DFT results

diffusion of the interstitial N along the (112)[1-10] symmetric tilt grain boundary in C11b WSi2 | GGA-PBEsol (remark: not checked against measurements) | defect segregation energy with respect to bulk WSi2 (negative = bound) -1.32 eV